Computed values

compound  space group  theory  cell volume per atom [A^3/atom]
CaZrO2I2  P4mm  LDA  21.2